Simulation summary

According to LAK on r²SCAN geometries, an O atom (neighbours Zn at 1.93 Å (which has 4 O), Zn at 2.05 Å (4 O), In at 2.16 Å (6 O), In at 2.23 Å (6 O); 5.12 Å from the defect) at interstitial H (charge 0; as H on metal; nearest metals Zn at 1.7 Å, Zn at 1.7 Å, In at 2.8 Å, Zn at 3.0 Å and In at 3.0 Å) in amorphous In-Zn oxide (In:Zn = 1:5) (remark: a learned potential made the glass; the structure isn't a minimum in HSE06; this form is never the stable one in HSE06) has an A_iso(¹⁷O) of -15.2 MHz, a smallest-magnitude principal component of the oxygen-17 hyperfine interaction of -2.0 MHz, an intermediate-magnitude ¹⁷O A-tensor principal component of -2.3 MHz and a largest-magnitude principal value of the ¹⁷O hyperfine tensor of -41.4 MHz.
According to HSE06 (relaxed in HSE06), a substitutional nitrogen impurity (N_O) in an amorphous oxide of In and Zn in the atomic ratio 1:2 (O position, pre-defect bond distances (Å): 2.00 (Zn), 2.08 (In), 2.09 (Zn), 2.09 (In)) (remark: a learned potential made the glass; not checked against measurements, and a related check on crystals missed; the RPA puts such levels lower in energy; one site in one model; may include the glass's own relaxation) has a transition level ε(+/-) measured down from the CBM of 0.35 eV.
According to rev-vdW-DF2//r²SCAN+rVV10, the etch step *Al + *NH2 + HF(g) + NH3(g) → *Al-F + NH3(g) + NH3(g) (HF turning NH2 into NH3, with NH3 as the proton's relay) on AlN(0001) surface with three quarters of its outermost Al atoms capped by NH2 and the remainder by NH3 (1.00 nm² supercell) (remark: not checked against measurements; the polar slab has an unscreened field) has a total adsorption energy of the two co-adsorbed reactants (negative for exothermic adsorption) of -1.07 eV, a ΣE(isolated products) − ΣE(isolated reactants) of -1.66 eV and an E(adsorbed products) − E(separated reactants) of 0.37 eV.
At the transition-state theory on HSE06-D3(BJ)//r²SCAN+rVV10 level, the etch step (*Si)2(*SiH)SiH + H2O(g) → (*Si)2SiH(OH) + *SiH2 (H2O breaking the Si-Si dimer bond) on Si(100)-(2×1) surface with every surface dimer terminated by one H per atom (surface unit cell of 1.18 nm²) (remark: r2SCAN+rVV10 missed its lab check on barriers) shows a log10(rate/s⁻¹) per free site, from the gas at 1 Torr and 25 °C of -16.7, a log10(rate/s⁻¹) per free site, from the gas at 1 Torr and 250 °C of -8.3, a log10(rate/s⁻¹) per free site, from the gas at 1 Torr and 600 °C of -3.8, a log10 of the kinetic constant in s⁻¹ for the adsorbed molecule passing over the barrier at 25 °C of -10.5 and a log10 of the kinetic constant in s⁻¹ for the adsorbed molecule passing over the barrier at 250 °C of -1.1.
At the rev-vdW-DF2//r²SCAN+rVV10 level, the reaction O(surface) + 2 HBr(g) → 2 Br(surface) + H2O(g) on bare anatase TiO2(101) after bromine-for-oxygen substitution (5.2 O nm⁻² replaced, Br:O exchange ratio 2:1) (surface unit cell of 1.16 nm²) (remark: not checked against measurements; a rebuilt layer, which a real surface needn't reach) shows a mean differential reaction energy over the range from zero to this coverage of -0.51 eV and a ΔE_r averaged over the coverage interval starting at 3.4 nm⁻² and ending at this coverage of -0.01 eV.
According to r²SCAN-D4/SMD//B3LYP-D4, silicon oxidation by aqueous H2O2 in the cluster approximation (Si-Si bond of SiH2(OH)-SiH3) (1 M etchant, +3 explicit H2O, multi-step oxidation) (remark: this method missed its lab check) has a ΔG(separated reactants → product complex) at 25 °C of -513.1 kJ mol⁻¹.
According to HSE06 hybrid DFT, La_Hf point defect in a-HfO2 sandwiched by Pt(111) contacts (N = 9.9×10¹³ cm⁻², a-HfO2 site coordinated to 7 O, 8.9 Å from the electrode's outermost plane at interface 2) (remark: one site in one model; run without spin) has a Bader electron transfer from the defect to the electrode of -0.42, a length of the shortest bond formed by the La atom, with O of 2.35 Å and a Bader charge on La of 2.26 e.
At the r²SCAN-D4//ωB97X-D3(BJ) level, the gas-phase dissociative ionization e⁻ + SiF(NHMe) → SiF + NHMe⁺ (rearranged) + 2 e⁻ (remark: not checked against measurements) shows a thermodynamic threshold energy at 0 K of 10.40 eV.
At the RPBE on r²SCAN+rVV10 geometries level, a shorted capacitor of polar (Pca21) ZrO2 (001) between NiAl(110) electrodes (8 cation planes thick, CsCl-type NiAl strained to fit the film, abrupt single-domain model, polarization counted from cubic fluorite) (remark: not checked against measurements; the electrode is strained by up to 7.8%; an electrode reconstructed) shows an E_z in the film (+z along the out-of-plane polarization) of -2.0 MV/cm.
According to r²SCAN-D4//ωB97X-D3(BJ), the gas-phase dissociation SiMe3(vinyl) → SiMe3 + C2H3 (remark: not checked against measurements) has a BDE at 0 K of 3.95 eV.
At the HSE06+D3(BJ)//r²SCAN+rVV10 level, a 4-atom Cu cluster on monolayer WS2 (unreacted with the surface) (remark: the same calculation in r2SCAN+rVV10 missed its lab check) shows an energy of the heaped or upright form less the flat-lying form of 0.04 eV.
At the RPBE level, N in an interstitial site at an edge ⟨a⟩ dislocation on the basal plane of cobalt metal in P63/mmc (slip vector 1/3⟨11-20⟩, slip plane (0001), line sense along ⟨1-100⟩, linear defect density 1 per 8.7 Å) (remark: the same calculation in r2SCAN missed its lab check in other metals) shows a dislocation binding energy E_b (E_b > 0 means attraction) of 0.37 eV.
According to transition-state theory on optB88-vdW//r²SCAN+rVV10, the reaction InMe3 → InMe2* + Me* (InMe3 = trimethylindium) at a full inhibitor layer of (dimethylamino)trimethylsilane (bound by SiMe3(NMe2) → SiC5H14N* + ½ H2; 2.0 per nm²) on Mo(110) (clean surface) (1.54 nm² supercell, gas pressure 10 Pa) (remark: not checked against measurements; from a constrained structure, not a true saddle; other bonds change too; the inhibitors move aside, over an unknown barrier; the top may be a constrained point on the way into the layer; with estimated vibrations) has a lg(r_net / s⁻¹) per site, competing pathways excluded, T = 150 °C of -5.3, a lg(r_net / s⁻¹) per site, competing pathways excluded, T = 250 °C of -4.6 and a lg(r_net / s⁻¹) per site, competing pathways excluded, T = 350 °C of -4.0.
At the r2SCAN meta-GGA level, one added water molecule (whole or as two hydroxyls) in amorphous In-Ga oxide (In:Ga = 1:2) (at a site beside a void where it rests at charge 0 as two hydroxyls, with O bonded to Ga at 1.86 Å, Ga at 2.09 Å, and O bonded to Ga at 1.89 Å, Ga at 2.07 Å) (remark: a learned potential made the glass; not checked against measurements, and a related check on crystals missed; one site in one model; includes a lasting rearrangement of the glass) shows an energy change on splitting the molecule into two hydroxyl groups of -0.81 eV.
At the ωB97M-V/SMD//B3LYP-D4 with no outer waters and a literature proton hydration energy level, the aqueous equilibrium [MoO2(C3H2O4)(OH)(H2O)]⁻ ⇌ [MoO3(C3H2O4)(H2O)]²⁻ + H⁺ (ligand, in any protonation state: malonate) (remark: this method missed its lab check; the method's mean absolute error on like measurements is 4.1 log units) shows an acid dissociation constant (pKa) at 25 °C of 5.3 and a Δ_rG° at 25 °C of 30.2 kJ mol⁻¹.
At the rev-vdW-DF2 level, solid Rh(C13H19)(cod) (C13H19 has SMILES C=C(C)[CH-]C1=CCC2CC1C2(C)C) (molecular crystal, space group P21, 4 formula units per primitive cell, hypothetical packing copied from the Ir analogue) shows an average length of the Rh–C bonds of 2.222 Å, a closest intermolecular C···H contact of 2.61 Å, a smallest intermolecular H–H separation of 2.06 Å and a smallest intermolecular C–C separation of 3.52 Å.